## Pb27Ti2TaO33 (P1)
r2SCAN+rVV10 results
magnetic moment: 0.00 μB/atom

## C₄Nb₃Ti (Cmmm)
r2SCAN results
magnetic moment: 0.00 μB/atom

## N₂SnZr₃ (P6₃/mmc)
r2SCAN results
magnetic moment: 0.00 μB/atom

## Cs2Mo3As3 (P-6m2)
r2SCAN results
magnetic moment: 0.00 μB/atom

## Se₂Ta₂Te (P2₁/m)
r2SCAN+rVV10 results
magnetic moment: 0.00 μB/atom

## MoN₆Ti₅ (P6₃/mmc)
r2SCAN results
magnetic moment: 0.00 μB/atom

## O₂₅PTa₉ (I4̄)
r2SCAN+rVV10 results
magnetic moment: 0.00 μB/atom

## MgS₂Zn (P4̄m2)
r2SCAN results
magnetic moment: 0.00 μB/atom